- In dangling bond (backed by two As and one O) with added OH near the interface of HfO2 on In-terminated InAs(001), 0.2 Å into the InAs from interface 1, the upper cation-terminated (001) face of InAs against HfO2: HSE06 (remark: one site in one model; the site was built around H, so may be tight; a lower structure may be missing; the passivant also bonds to other atoms; a nearby site is lower; a lower state of another sort isn't counted; not checked against measurements) passivation reaction energy (negative if exothermic) exchanging atoms with O2 molecules and H2 molecules (Fermi level at mid-gap of InAs) -2.52 eV, passivation reaction energy (negative if exothermic) from H2O, releasing 1/2 H2 (Fermi level at mid-gap of InAs) 0.09 eV
- Si dangling bond (backed by three O) with added OH near the interface of SiO2 on Si(001), 3.1 Å into the amorphous SiO2 from interface 1: HISS (remark: one site in one model; the site was built around H, so may be tight; a lower structure may be missing; not checked against measurements) passivation reaction energy (negative if exothermic) exchanging atoms with O2 molecules and H2 molecules (Fermi level at mid-gap of Si) -6.02 eV, passivation energy with H2O, releasing 1/2 H2 (negative if exothermic, Fermi level at Si midgap) -3.26 eV